| formula | space group | case | theory | result | measured |
|---|---|---|---|---|---|
| monoclinic NbScSr2O6 | P2_1/c, no. 14 | - | r2SCAN | crystal density 5.19 g cm⁻³; formation energy with respect to competing phases -65 meV atom⁻¹; crystal binding energy relative to isolated atoms 6.52 eV atom⁻¹ | - |
| trigonal Sc6Hg2N3S2 | P-3m1, no. 164 | - | r2SCAN | crystal density 6.32 g cm⁻³; formation energy with respect to competing phases 43 meV atom⁻¹; crystal binding energy relative to isolated atoms 5.19 eV atom⁻¹; total DOS at the Fermi energy 0.43 per eV per atom | - |
| rhombohedral InBi4K5Se2S8 | R-3m, no. 166 | - | r2SCAN+rVV10 | crystal density 4.83 g cm⁻³; formation energy with respect to competing phases 15 meV atom⁻¹; crystal binding energy relative to isolated atoms 3.35 eV atom⁻¹ | - |
| monoclinic Pd2SeO6Te | Pm, no. 6 | - | r2SCAN+rVV10 | crystal density 5.65 g cm⁻³; formation energy with respect to competing phases 44 meV atom⁻¹; crystal binding energy relative to isolated atoms 3.87 eV atom⁻¹ | - |
| rhombohedral Ti5Sc3N8 | R-3m, no. 166 | - | r2SCAN | crystal density 5.01 g cm⁻³; formation energy with respect to competing phases 8 meV atom⁻¹; crystal binding energy relative to isolated atoms 6.64 eV atom⁻¹; total DOS at the Fermi energy 0.36 per eV per atom | - |
| monoclinic InCdSrNaS4 | P2/m, no. 10 | - | r2SCAN+rVV10 | crystal density 4.37 g cm⁻³; crystal binding energy relative to isolated atoms 3.74 eV atom⁻¹ | - |
| tetragonal SnAlCuGeN4 | I-4, no. 82 | - | r2SCAN | crystal density 5.91 g cm⁻³; crystal binding energy relative to isolated atoms 4.56 eV atom⁻¹ | - |
| cubic In3Mg | Pm-3m, no. 221 | - | r2SCAN+rVV10 | crystal density 6.41 g cm⁻³; formation energy with respect to competing phases 11 meV atom⁻¹; crystal binding energy relative to isolated atoms 2.51 eV atom⁻¹; total DOS at the Fermi energy 0.32 per eV per atom | - |
| orthorhombic VO4BFH | P2_12_12_1, no. 19 | - | r2SCAN+U+rVV10 | crystal density 3.23 g cm⁻³ | - |
| orthorhombic CoTe3 | Pnnm, no. 58 | - | r2SCAN+rVV10 | crystal density 7.62 g cm⁻³; formation energy with respect to competing phases 27 meV atom⁻¹; crystal binding energy relative to isolated atoms 3.24 eV atom⁻¹; total DOS at the Fermi energy 0.18 per eV per atom | - |
| orthorhombic HfCeCaPN5 | Fmmm, no. 69 | - | r2SCAN | crystal density 7.13 g cm⁻³; formation energy with respect to competing phases 127 meV atom⁻¹; crystal binding energy relative to isolated atoms 5.82 eV atom⁻¹ | - |
| trigonal Au8Sc6SrKGe8 | P3, no. 143 | - | r2SCAN | crystal density 8.78 g cm⁻³; formation energy with respect to competing phases 58 meV atom⁻¹; crystal binding energy relative to isolated atoms 4.22 eV atom⁻¹; total DOS at the Fermi energy 0.29 per eV per atom | - |
| BiGaO4 | P2/c | no spin | r2SCAN | crystal density 8.28 g cm⁻³; crystal binding energy relative to isolated atoms 4.11 eV atom⁻¹ | - |
| cubic Sn3Mg2Se8 | P2_13, no. 198 | - | r2SCAN+rVV10 | crystal density 5.11 g cm⁻³; formation energy with respect to competing phases 36 meV atom⁻¹; crystal binding energy relative to isolated atoms 3.47 eV atom⁻¹ | - |
| monoclinic Zr3ScC3 | P2/m, no. 10 | - | r2SCAN+rVV10 | crystal density 5.65 g cm⁻³; formation energy with respect to competing phases 24 meV atom⁻¹; crystal binding energy relative to isolated atoms 7.36 eV atom⁻¹; total DOS at the Fermi energy 0.25 per eV per atom | - |
| orthorhombic Ta4Tl2O11 | C222_1, no. 20 | - | r2SCAN | crystal density 9.95 g cm⁻³; formation energy with respect to competing phases 31 meV atom⁻¹; crystal binding energy relative to isolated atoms 6.66 eV atom⁻¹ | - |
| MgPd2Sn | I4/mmm | - | r2SCAN | crystal density 8.83 g cm⁻³; formation energy with respect to competing phases 11 meV atom⁻¹; crystal binding energy relative to isolated atoms 3.95 eV atom⁻¹; total DOS at the Fermi energy 0.30 per eV per atom | - |
| Sc5SiN5 | P4/mmm | - | r2SCAN | crystal density 4.21 g cm⁻³; formation energy with respect to competing phases 114 meV atom⁻¹; crystal binding energy relative to isolated atoms 6.30 eV atom⁻¹; total DOS at the Fermi energy 0.14 per eV per atom | - |
| orthorhombic MoIn18N20 | Pmn2_1, no. 31 | - | r2SCAN | crystal density 6.60 g cm⁻³; formation energy with respect to competing phases 36 meV atom⁻¹; crystal binding energy relative to isolated atoms 3.80 eV atom⁻¹ | - |
| rhombohedral Pt2Ba3 | R-3, no. 148 | - | r2SCAN+rVV10 | crystal density 8.08 g cm⁻³; formation energy with respect to competing phases -1 meV atom⁻¹; crystal binding energy relative to isolated atoms 4.53 eV atom⁻¹; total DOS at the Fermi energy 0.48 per eV per atom | - |
| orthorhombic Rh3CaSi2 | Imma, no. 74 | - | r2SCAN | crystal density 7.06 g cm⁻³; formation energy with respect to competing phases -19 meV atom⁻¹; crystal binding energy relative to isolated atoms 5.62 eV atom⁻¹; total DOS at the Fermi energy 0.34 per eV per atom | - |
| PbO2 | Pnma | - | r2SCAN | crystal density 9.93 g cm⁻³; formation energy with respect to competing phases 65 meV atom⁻¹; crystal binding energy relative to isolated atoms 3.73 eV atom⁻¹; total DOS at the Fermi energy 0.02 per eV per atom | PbO2 (P42/mnm): cohesive energy = 3.34 eV per atom (heats of formation); PbO2 (plattnerite, P42/mnm): density = 9.375 g/cm³ (given as specific gravity) |
| 2H-molybdenum ditelluride | - | - | r2SCAN+rVV10 | crystal density 7.39 g cm⁻³; formation energy with respect to competing phases 13 meV atom⁻¹; crystal binding energy relative to isolated atoms 3.96 eV atom⁻¹ | density = 7.78 g/cm³ (hexagonal, powder, theoretical density from lattice constants), cohesive energy = 4.05 eV per atom (heats of formation) |
| langasite-type Zn3La3Ge2SbO14 | - | - | r2SCAN | crystal density 5.83 g cm⁻³; formation energy with respect to competing phases 3 meV atom⁻¹; crystal binding energy relative to isolated atoms 5.32 eV atom⁻¹ | - |
| tetragonal MnCdTe2 | P-4m2, no. 115 | - | r2SCAN+rVV10 | crystal density 5.38 g cm⁻³; formation energy with respect to competing phases 14 meV atom⁻¹; crystal binding energy relative to isolated atoms 2.98 eV atom⁻¹ | - |
| tetragonal Au2BaO2 | I4_1/amd, no. 141 | - | PBEsol | crystal density 10.09 g cm⁻³; formation energy with respect to competing phases 122 meV atom⁻¹ | - |
| trigonal TaTi6Sc2N9 | P-31m, no. 162 | - | r2SCAN | crystal density 6.34 g cm⁻³; formation energy with respect to competing phases 42 meV atom⁻¹; crystal binding energy relative to isolated atoms 6.76 eV atom⁻¹; total DOS at the Fermi energy 0.39 per eV per atom | - |
| orthorhombic NaGeB3 | Amm2, no. 38 | - | r2SCAN+rVV10 | crystal density 3.43 g cm⁻³; formation energy with respect to competing phases -16 meV atom⁻¹; crystal binding energy relative to isolated atoms 4.94 eV atom⁻¹ | - |
| tetragonal AlGa5Ta2 | I-4m2, no. 119 | - | r2SCAN+rVV10 | crystal density 9.89 g cm⁻³; formation energy with respect to competing phases 112 meV atom⁻¹; crystal binding energy relative to isolated atoms 4.60 eV atom⁻¹; total DOS at the Fermi energy 0.36 per eV per atom | - |
| rhombohedral In3CdAs3Te | R3m, no. 160 | - | r2SCAN+rVV10 | crystal density 5.65 g cm⁻³; formation energy with respect to competing phases 50 meV atom⁻¹; crystal binding energy relative to isolated atoms 2.96 eV atom⁻¹ | - |
| trigonal AuPdMo4N2 | P-3m1, no. 164 | - | r2SCAN | crystal density 11.42 g cm⁻³; formation energy with respect to competing phases 51 meV atom⁻¹; crystal binding energy relative to isolated atoms 5.20 eV atom⁻¹; total DOS at the Fermi energy 0.55 per eV per atom | - |
| RbNb16Si4Te16 | P4/m | - | r2SCAN+rVV10 | crystal density 5.91 g cm⁻³; formation energy with respect to competing phases -16 meV atom⁻¹; crystal binding energy relative to isolated atoms 5.30 eV atom⁻¹; total DOS at the Fermi energy 0.12 per eV per atom | - |